First-principles data

HSE06 gives Fe3TiHfSb2 in R3m, #160 (cell parameters taken from HfTiFe3As2) a mean distance to the nearest neighbour of 2.448 Å and a mean distance from the Sb site to its first shell of neighbours of 2.588 Å.